Calculated properties

formula, case, method, remark, result
"borophosphosilicate glass (Si28B6P4O75, B:P:Si = 3:2:14)", "reaction B-O + H2 → B-H + H-O of one molecule with one B-O bond, at one 1.35 Å bond picked as typical, with the attacked B bonded to 3 O, and the leaving O to 1 B and 1 Si at an angle of 142° to the bond, in the product", r2SCAN+rVV10, the glass is a bond-switching model, Bader charge of the attacked B 2.24 e; Bader charge of the leaving O -1.45 e; Bader charge of the molecule's attacking H -0.62 e; Bader charge of the transferred H 0.66 e
Si30B8O72 model of borosilicate glass with four B for every 15 Si, "reaction B-O + H2O → B-OH + H-O of one molecule with one B-O bond, at one 1.37 Å bond picked for a low transition state, with the attacked B bonded to 3 O, and the leaving O to 1 B and 1 Si at an angle of 124° to the bond, before the molecule comes", r2SCAN+rVV10, the glass is a bond-switching model, Bader charge of the attacked B 2.43 e; Bader charge of the leaving O -1.62 e
"SiBCN (amorphous, 8 at% H, model formula Si28B24N54C8H10)", "reaction B-C + NH3 → B-NH2 + H-C of one molecule with one B-C bond, at one 1.62 Å bond picked as typical, with the attacked B bonded to 2 N and 1 C, and the leaving C to 3 B and 1 Si at angles of 104°, 113° and 133° to the bond, before the molecule comes", r2SCAN+rVV10, the glass is a bond-switching model, Bader charge of the attacked B 2.14 e; Bader charge of the leaving C -2.61 e
a-BN with sp² hybridization, "reaction B-N + HF → B-F + H-N of one molecule with one B-N bond, at one 1.46 Å bond picked for a low transition state, with the attacked B bonded to 3 N, and the leaving N to 3 B at angles of 95° and 139° to the bond, at the transition state", r2SCAN+rVV10, the glass is a bond-switching model; the highest of 2 saddles, Bader charge of the attacked B 2.28 e; Bader charge of the leaving N -2.21 e; Bader charge of the molecule's F -0.78 e; Bader charge of the transferred H 0.66 e